{"compound": "N in place of O at the 180° domain wall on (11-20) in R3c LiNbO3", "system": "the Y wall, charge -1, defect at (0.875, 0.25, 0.625) of the non-polar parent's rhombohedral cell, one defect per 82 Å² of wall", "method": "PBEsol on r2SCAN+rVV10 geometries", "remark": "not checked against measurements; uncorrected for its images' field, which can attract the wall", "binding energy to the wall (positive if they attract) [eV]": 0.075, "size of its energy difference between the two domains [eV]": 0.001}
{"compound": "O vacancy at the 180° domain wall on (100) in polar orthorhombic (Pca2₁) Hf0.5Zr0.5O2", "system": "tetragonal displacement pattern kept, polar layers unshifted, cations ordered on alternate (001) planes, +2 charge state, defect at (x, y, z) = (0.25, 0.25, 0.25) of the nonpolar parent cell, 4-fold O site, areal defect density 1/(51 Å²) on the wall", "method": "PBEsol on r2SCAN+rVV10 geometries", "remark": "not checked against measurements; the periodic cell distorts the wall's potential step; the wall slides freely from some places; the fixed cell favours places midway through a step; uncorrected for its images' field, which can attract the wall", "binding energy to the wall (positive if they attract) [eV]": 0.480}
{"compound": "vacancy of Pb at the head-to-tail 90° domain wall on (101) in tetragonal PbTiO3", "system": "defect at (0, 0, 0) in the nonpolar prototype cell, charge -2, areal density on the wall of 1 per 89 Å²", "method": "LDA on r2SCAN+rVV10 geometries", "remark": "not checked against measurements; the periodic cell distorts the wall's potential step; uncorrected for its images' field, which can attract the wall", "binding energy to the wall (positive if they attract) [eV]": 0.072, "size of its energy difference between the two domains [eV]": 0.000}
{"compound": "wurtzite AlN with Hf replacing Al at the 180° domain wall on (21-30)", "system": "+4% biaxial basal-plane strain, IDB* whose step shifts kinks spaced 2½ cells apart, defect in charge state +1, 83 Å² of boundary per defect", "method": "LDA on r2SCAN+rVV10 geometries", "remark": "not checked against measurements; uncorrected for its images' field, which can attract the wall", "binding energy to the wall (positive if they attract) [eV]": 0.147, "size of its energy difference between the two domains [eV]": 0.000}
{"compound": "interstitial proton attached to O at the 180° domain wall lying in the (010) plane of the polar o-phase (Pca2₁) of HfO2", "system": "no sign change of the tetragonal X2⁻ mode, polar layers in register, net charge +1, defect at fractional position (0.25, 0.75, 0.25) of the nonpolar parent, O site with CN = 3, wall area 53 Å² per defect", "method": "r2SCAN on r2SCAN+rVV10 geometries", "remark": "not checked against measurements; the proton changes its anion as the wall passes; a lower form on the path isn't counted; uncorrected for its images' field, which can attract the wall", "binding energy to the wall (positive if they attract) [eV]": -0.009}
{"compound": "Gd in place of Al at the 180° domain wall on (21-30) in wurtzite AlN", "system": "an IDB* with a kink every 2½ cells, whose step moves those kinks, charge 0, one defect per 82 Å² of wall", "method": "PBEsol on r2SCAN+rVV10 geometries", "remark": "not checked against measurements; a deeper place may be missing", "binding energy to the wall (positive if they attract) [eV]": 0.044}
{"compound": "180° domain wall on (010) in ferroelectric orthorhombic Pca2_1 HfO2 with Y substituted for Hf at the wall", "system": "Pbca-like wall, tetragonal mode reversed, polar layers in registry, charge state -1, defect at (0, 0, 0) in the nonpolar parent cell, one defect per 53 Å² of wall", "method": "HSE06 on r2SCAN+rVV10 geometries", "remark": "not checked against measurements; uncorrected for its images' field, which can attract the wall", "binding energy to the wall (positive if they attract) [eV]": 0.044, "size of its energy difference between the two domains [eV]": 0.001}
{"compound": "Mg in place of Ga paired with Hf in place of Ga at the 180° domain wall on (10-10) in wurtzite GaN", "system": "the zigzag inversion boundary IDB*, charge 0, defect at (0.333, 0.667, 0) and (-0.333, 0.333, -0.5) of the non-polar parent's cell, one defect per 99 Å² of wall", "method": "r2SCAN+rVV10", "remark": "not checked against measurements; a deeper place may be missing", "binding energy to the wall (positive if they attract) [eV]": 0.106}